Calculated properties

F on O's site in amorphous InGaZnO4 of low density (5.24 g/cm³), at an O site originally bonded to Ga at 1.91 Å, Zn at 1.95 Å, In at 2.17 Å by DFT (r2SCAN) (remark: a learned potential made the glass; not checked against measurements; one site in one model) -> O-vacancy filling reaction energy vs. ½F2 (q_empty = 0, q_filled = +1, E_F at CBM, favorable below zero) -4.52 eV, O-vacancy filling reaction energy vs. ½F2 (q_empty = +2, q_filled = +1, E_F at CBM, favorable below zero) -5.05 eV